Crystal; Space group; Case; Theory; Mean distance from Hf to its 7 nearest neighbours [Å]; Mean distance from Zr to its 7 nearest neighbours [Å]
HfZrO4; Pm; 3 + 3 superlattice; HSE; 2.156; 2.166